Task: estimate the RPBE result for Co in place of Ru at the Σ = 9 (221) symmetric tilt grain boundary (tilt axis [11̄0]) in CsCl-type RuAl (solute concentration at the boundary of 1 atom/0.80 nm²) (remark: not checked against measurements; the fracture surfaces are metastable).
Answer: Rice-Wang strengthening energy per solute atom (positive = strengthening, negative = embrittling), solute in its most stable site on either fracture surface -0.76 eV

Task: estimate the DFT (PBEsol) result for interstitial N at the coincidence interface of Si-terminated NiSi2(111) with O-terminated α-quartz SiO2(0001) (Γ = 1/0.88 atoms/nm², 7:4 interface supercell, twisted by 19.1°, SiO₂ lattice strained 2.4% and 2.4%) (remark: the same calculation in r2SCAN missed its lab check; an idealized interface, with no sites tried inside the SiO2; the partner has distorted; may depend strongly on the coverage; the conductor would break within itself first; the bare oxygen-rich face may have a lower form).
Answer: Rice-Wang strengthening energy per solute atom (positive = strengthening, negative = embrittling), solute remaining on the NiSi₂ surface 0.36 eV

Q: What does DFT (r2SCAN) give for gallium segregated at the Mo(001)∥TiN(001) coincidence interface (Γ = 1/0.79 atoms/nm², 8:9 interface supercell, twisted by 45°, TiN lattice strained -0.7% and -0.7%) (remark: this method missed its lab check; an idealized interface, with no sites tried inside the TiN)?
A: The Rice-Wang embrittlement energy per solute atom, signed negative for embrittlers and positive for cohesion enhancers, solute ending up on the Mo fracture surface is -0.26 eV and the change in ideal work of separation per area, solute remaining on the Mo surface is -0.05 J/m^2.

Task: estimate the RPBE result for Mo at the Σ27 (115)[1-10] symmetric tilt grain boundary in fcc Cu (one solute atom per 1.00 nm²) (remark: only its sign in r2SCAN was checked against measurements).
Answer: Rice-Wang strengthening energy per solute atom (positive = strengthening, negative = embrittling), solute in its most stable site on either fracture surface 0.12 eV

Task: estimate the DFT (r2SCAN) result for Si at the Cu(111)/β-Si₃N₄(0001) coincidence interface (Γ = 1/0.50 atoms/nm², 9:1 interface supercell, twisted by 0°, Si₃N₄ lattice strained -0.3% and -0.3%) (remark: this method missed its lab check; an idealized interface, with no sites tried inside the Si3N4; the fracture surfaces are metastable; the conductor would break within itself first; includes a transfer of charge that parted faces wouldn't have).
Answer: Rice-Wang strengthening energy per solute atom (positive = strengthening, negative = embrittling), solute remaining on the Si₃N₄ surface -0.26 eV and ΔW_sep/A, solute on the Si₃N₄ fracture surface -0.08 J/m^2

Task: estimate the RPBE result for Zr at the coincidence interface of Ir(111) with Si-terminated 3C-SiC(111) (one solute atom per 0.77 nm², matched at 4:3 surface cells, rotated by 30°, SiC strained by 1.9% and 1.9%) (remark: the same calculation in r2SCAN missed its lab check; an idealized interface, with no sites tried inside the SiC; the conductor would break within itself first).
Answer: Rice-Wang embrittlement energy per solute atom, signed negative for embrittlers and positive for cohesion enhancers, solute ending up on the Ir fracture surface 0.34 eV

Q: What does DFT (r2SCAN) give for Mn replacing Si at the (111) twin boundary in NiSi with the MnP structure (solute concentration at the boundary of 1 atom/1.14 nm²) (remark: not checked against measurements; the cut leaves faces that lie above the crystal's plain ones)?
A: The solute-induced change in the work of separation per solute atom in the Rice-Wang model, solute staying where cleavage leaves it (negative = embrittling) is -0.42 eV, the work of separation with solute minus that without, per area (solute not moved to another surface site after cleavage) is -0.06 J/m^2 and the ΔE_seg,surf vs substitutional site in bulk NiSi, as-cleaved solute position, negative if bound is -0.41 eV.

Q: What does DFT (PBEsol) give for tantalum at the coincidence-lattice interface of rhodium (111) with the nitrogen-terminated (111) face of TiN (Γ = 1/1.00 atoms/nm², 16:13 interface supercell, twisted by 13.9°, TiN lattice strained -0.4% and -0.4%) (remark: the same calculation in r2SCAN missed its lab check; an idealized interface, with no sites tried inside the TiN)?
A: The Rice-Wang strengthening energy per solute atom (positive = strengthening, negative = embrittling), solute remaining on the TiN surface is 0.42 eV.

Task: estimate the DFT (PBEsol) result for Sn at the Σ11 (113)[11̄0] STGB in bcc Mo (solute concentration at the boundary of 1 atom/0.99 nm²) (remark: only its sign in r2SCAN was checked against measurements).
Answer: Rice-Wang strengthening energy per solute atom (positive = strengthening, negative = embrittling), solute in its most stable site on either fracture surface -1.49 eV

Q: What does DFT (r2SCAN) give for Mg at the Σ5 (310)[001] symmetric tilt grain boundary in fcc Ir (one solute atom per 0.94 nm²) (remark: only its sign was checked against measurements)?
A: The Rice-Wang strengthening energy per solute atom (positive = strengthening, negative = embrittling), solute in its most stable site on either fracture surface is -0.94 eV and the Δ(2γ_int), solute at its most stable site on either fracture surface is -0.16 J/m^2.

Task: estimate the DFT (PBEsol) result for W_Ni at the CSL interface between NiAl(110) and bcc Ta(110) (areal solute density 1/0.70 nm⁻², commensurate 2:3 surface cells, θ = 0°, ε(Ta) = 0.1%, 0.1%) (remark: the same calculation in r2SCAN missed its lab check; an idealized interface, with no sites tried inside the Ta; the conductor would break within itself first).
Answer: Rice-Wang strengthening energy per solute atom (positive = strengthening, negative = embrittling), solute remaining on the NiAl surface 0.85 eV

Q: What does DFT (PBEsol) give for interstitial C at the Σ5 (310)[001] symmetric tilt grain boundary in θ-CuAl2 (solute concentration at the boundary of 1 atom/0.91 nm²) (remark: not checked against measurements; on the faces it's nearly two separate defects; the fracture surfaces are metastable)?
A: The Rice-Wang strengthening energy per solute atom (positive = strengthening, negative = embrittling), solute in its most stable site on either fracture surface is -0.50 eV.